Calculated properties

Task: estimate the r2SCAN result for a Ti atom occupying an Al lattice site (Ti_Al) in w-AlN (lowest formation energy configuration for each q) (remark: not checked against measurements).
Answer: minimum eigenvalue of the elastic dipole tensor P(q = -1), electron chemical potential at the VBM (positive for a defect that expands the host) -1.0 eV, elastic dipole tensor, middle principal component, q = -1, EF at VBM, positive if the defect expands the lattice 15.4 eV and highest elastic dipole principal value for the defect with charge -1, Fermi level at the top of the valence band (expansion positive) 15.4 eV

Task: estimate the ωB97M-V without VV10//ωB97X-D3(BJ) result for gaseous Ge(NH2)3 (name: triamidogermanium).
Answer: molecular dipole moment 1.64 D

Q: What does CCSD(T)//ωB97X-D3(BJ) give for the gas-phase dissociative electron attachment e⁻ + GeOCl2 → GeCl2 + O⁻ (remark: not checked against measurements)?
A: The thermochemical threshold Eth(0 K) is 2.03 eV.

Task: estimate the r2SCAN+rVV10 on rev-vdW-DF2 geometries result for an ordered monolayer of the carboxylic acid C13H26O2 (R-COOH → RCOO* + H*, R = dodecyl, H* on a surface anion) on bare (101)-oriented anatase TiO2 substrate (Γ = 5.17 molecules nm⁻², 2/cell) (remark: this kind of calculation missed its lab check; such changes were mostly too negative).
Answer: ΔΦ (vacuum level shift, no band bending) -1.00 eV

Q: What does optB88-vdW//rev-vdW-DF2 give for Mo(321) with adsorbed MoO2Br2 (remark: the same calculation in rev-vdW-DF2 missed its lab check; some starts fell apart, so it may be short-lived)?
A: The adsorption energy ΔE_ads (exothermic negative) is -6.38 eV and the E_f (vs. Mo(s), HBr(g), H2O(g), H2(g)) is -7.35 eV.

Q: What does r2SCAN give for a Si atom occupying an In lattice site adjacent to a missing In atom (Si_In–v_In) in bixbyite In2O3 (q = -2, In sites with In–O = 2.18 Å (×6) and In–O = 2.13–2.23 Å (×6), respectively)?
A: The 2-atom average of the O net atomic charge (Bader) at 1.5 Å from the defect center is -1.48 e, the Bader partial charge q on one indium atom lying 2.7 Å from the defect center is 1.92 e, the Bader partial charge q on one oxygen atom lying 2.7 Å from the defect center is -1.48 e, the Bader partial charge q on one oxygen atom lying 2.8 Å from the defect center is -1.24 e, the Bader partial charge q on one oxygen atom lying 3.0 Å from the defect center is -1.25 e and the Bader partial charge q on one indium atom lying 3.0 Å from the defect center is 1.94 e.

Task: estimate the r2SCAN+rVV10 result for a single Rh atom adsorbed on Ir(100) (remark: this method missed its lab check on metal adatoms).
Answer: Ead, free-atom reference (negative for exothermic adsorption) -5.592 eV

Task: estimate the ωB97M-V//ωB97X-D3(BJ) result for the gas-phase dissociation Se(NHMe)2⁻ (in loosely held pieces) → Se(NHMe)⁻ + NHMe (remark: not checked against measurements; the ion is at best metastable).
Answer: energy change on dissociation at 0 K 0.51 eV